First-principles data

GGA-PBEsol predicts that ZrO₂ in the polar orthorhombic Pca2_1 structure with La replacing 3.12% and Sc replacing 3.12% of the cations, charge-balanced by vacancies on 1.56% of the O sites (mechanically free, single SQS configuration Zr₃₀LaScO₆₃, uniform polarization flip, spacer layers turn polar and polar layers turn into spacers) (remark: the same calculation in r2SCAN+rVV10 missed its lab check; real films switch at far lower fields) has an intrinsic coercive field from the path's steepest slope (forward) of 7.9 MV/cm and an intrinsic coercive field from the path's steepest slope (backward) of 6.9 MV/cm. LAK on r2SCAN geometries gives an H atom (of a hydroxyl; nearest O at 0.969 and 2.38 Å; its O has Zn at 1.97 Å (which has 4 O), Zn at 2.02 Å (4 O), Zn at 2.14 Å (4 O)) at interstitial H (charge -1; as a hydroxyl; nearest metals Zn at 2.5 Å, Zn at 2.6 Å, Zn at 2.7 Å, Zn at 2.8 Å and Zn at 2.9 Å) in amorphous In-Zn oxide (In:Zn = 1:2) (remark: such values missed their lab check, which had only other elements; a learned potential made the glass; it may ionize in a larger cell; metals trap two of the electrons, and in HSE06 such forms are almost never as stable as charge +1; includes a lasting rearrangement of the glass) a quadrupole coupling C_Q of ²H of 0.290 MHz and a field-gradient asymmetry η of 0.04.